DFT results

r²SCAN gives double perovskite Ba2MgTeO6 an average net Bader charge per Ba atom of 1.59 e, an average net Bader charge per Mg atom of 1.78 e, an average net Bader charge per Te atom of 3.40 e and an average net Bader charge per O atom of -1.39 e. r²SCAN predicts that MgPd8Te2 in P-1 has an average net Bader charge per Mg atom of 1.60 e, an average net Bader charge per Pd atom of -0.30 e and an average net Bader charge per Te atom of 0.38 e. r²SCAN gives Ca3Cu4Ga4 in I-43m an average net Bader charge per Ca atom of 1.36 e, an average net Bader charge per Cu atom of -0.50 e and an average net Bader charge per Ga atom of -0.52 e. r2SCAN+rVV10 gives CsLiAc2S4 in Cmcm an average net Bader charge per Cs atom of 0.80 e, an average net Bader charge per Li atom of 0.88 e, an average net Bader charge per Ac atom of 2.06 e and an average net Bader charge per S atom of -1.45 e. r²SCAN predicts that Y5SeS5 in C2/m has an average net Bader charge per Y atom of 1.84 e, an average net Bader charge per Se atom of -1.64 e and an average net Bader charge per S atom of -1.51 e. r²SCAN gives CaPdAgZn in R3m an average net Bader charge per Ca atom of 1.41 e, an average net Bader charge per Pd atom of -0.96 e, an average net Bader charge per Ag atom of -0.57 e and an average net Bader charge per Zn atom of 0.12 e. r²SCAN gives Ni3VTe2S2 in Cmm2 an average net Bader charge per Ni atom of 0.26 e, an average net Bader charge per V atom of 1.26 e, an average net Bader charge per Te atom of -0.24 e and an average net Bader charge per S atom of -0.78 e. r²SCAN predicts that NiRhCuAl in F-43m has an average net Bader charge per Ni atom of -0.54 e, an average net Bader charge per Rh atom of -1.48 e, an average net Bader charge per Cu atom of 0.07 e and an average net Bader charge per Al atom of 1.94 e. r2SCAN+U predicts that K2UCl4F2 in P-1 has an average net Bader charge per K atom of 0.89 e, an average net Bader charge per U atom of 2.60 e, an average net Bader charge per Cl atom of -0.74 e and an average net Bader charge per F atom of -0.72 e. r²SCAN predicts that NiRhIrPt in P4mm has an average net Bader charge per Ni atom of 0.36 e, an average net Bader charge per Rh atom of 0.15 e, an average net Bader charge per Ir atom of -0.18 e and an average net Bader charge per Pt atom of -0.33 e. r2SCAN+rVV10 predicts that AlCrS3 in Cmc21 has an average net Bader charge per Al atom of 2.34 e, an average net Bader charge per Cr atom of 1.43 e and an average net Bader charge per S atom of -1.26 e. r²SCAN predicts that SrRhPdSnSb in P4/nmm has an average net Bader charge per Sr atom of 1.42 e, an average net Bader charge per Rh atom of -0.61 e, an average net Bader charge per Pd atom of -0.96 e, an average net Bader charge per Sn atom of 0.17 e and an average net Bader charge per Sb atom of -0.02 e. r²SCAN predicts that Sr3NiIn3 in C2/m has an average net Bader charge per Sr atom of 1.30 e, an average net Bader charge per Ni atom of -0.88 e and an average net Bader charge per In atom of -1.01 e. r²SCAN gives Fe5Rh2Pt in I4/mmm an average net Bader charge per Fe atom of 0.51 e, an average net Bader charge per Rh atom of -0.67 e and an average net Bader charge per Pt atom of -1.24 e. r²SCAN gives Ba2Zn4Ga in P21/m an average net Bader charge per Ba atom of 1.15 e, an average net Bader charge per Zn atom of -0.40 e and an average net Bader charge per Ga atom of -0.72 e. r²SCAN predicts that SrPdAsO6 in P312 has an average net Bader charge per Sr atom of 1.71 e, an average net Bader charge per Pd atom of 1.61 e, an average net Bader charge per As atom of 2.86 e and an average net Bader charge per O atom of -1.03 e. r²SCAN predicts that Sr2ZnGe3 in Fmmm has an average net Bader charge per Sr atom of 1.36 e, an average net Bader charge per Zn atom of -0.18 e and an average net Bader charge per Ge atom of -0.85 e. r²SCAN gives La2BiNF in I-4m2 an average net Bader charge per La atom of 1.87 e, an average net Bader charge per Bi atom of -1.21 e, an average net Bader charge per N atom of -1.70 e and an average net Bader charge per F atom of -0.82 e. r²SCAN predicts that Na5HgF8 in I-4 has an average net Bader charge per Na atom of 0.90 e, an average net Bader charge per Hg atom of 1.55 e and an average net Bader charge per F atom of -0.76 e. r²SCAN predicts that Nb2PdAl in P4/mmm has an average net Bader charge per Nb atom of 0.48 e, an average net Bader charge per Pd atom of -1.66 e and an average net Bader charge per Al atom of 0.71 e. r²SCAN gives HfCu3 in Pmmn an average net Bader charge per Hf atom of 1.62 e and an average net Bader charge per Cu atom of -0.54 e. r²SCAN predicts that ordered CaMg1.5Cd0.5 in P63/mmc has an average net Bader charge per Ca atom of 1.27 e, an average net Bader charge per Mg atom of 0.14 e and an average net Bader charge per Cd atom of -2.95 e. r²SCAN predicts that CaPt2Sn in P63/mmc has an average net Bader charge per Ca atom of 1.42 e, an average net Bader charge per Pt atom of -1.06 e and an average net Bader charge per Sn atom of 0.70 e. r2SCAN+rVV10 predicts that NaBi2Cl7 in P-1 has an average net Bader charge per Na atom of 0.91 e, an average net Bader charge per Bi atom of 1.77 e and an average net Bader charge per Cl atom of -0.64 e. r2SCAN+rVV10 predicts that Tl3ScSe3 in P21/m has an average net Bader charge per Tl atom of 0.48 e, an average net Bader charge per Sc atom of 1.80 e and an average net Bader charge per Se atom of -1.08 e. r²SCAN predicts that BaIn2O4 in P21/c has an average net Bader charge per Ba atom of 1.57 e, an average net Bader charge per In atom of 1.91 e and an average net Bader charge per O atom of -1.35 e. r2SCAN+U predicts that sarcopside-type Ni3(PO4)2 in P21/c has an average net Bader charge per Ni atom of 1.41 e, an average net Bader charge per P atom of 3.85 e and an average net Bader charge per O atom of -1.49 e. r²SCAN gives Ba12Cl5F19 in P-62m an average net Bader charge per Ba atom of 1.69 e, an average net Bader charge per Cl atom of -0.82 e and an average net Bader charge per F atom of -0.85 e. r2SCAN+rVV10 gives C10H16ClN in P21 an average net Bader charge per C atom of 0.02 e, an average net Bader charge per H atom of 0.10 e, an average net Bader charge per N atom of -1.13 e and an average net Bader charge per Cl atom of -0.76 e. r²SCAN predicts that MgPd2 in C2/m has an average net Bader charge per Mg atom of 1.60 e and an average net Bader charge per Pd atom of -0.80 e. r²SCAN gives CaAu2Ge in Pnma an average net Bader charge per Ca atom of 1.44 e, an average net Bader charge per Au atom of -0.73 e and an average net Bader charge per Ge atom of 0.03 e. r²SCAN gives MgVPt6 in P4/mmm an average net Bader charge per Mg atom of 1.65 e, an average net Bader charge per V atom of 1.45 e and an average net Bader charge per Pt atom of -0.52 e.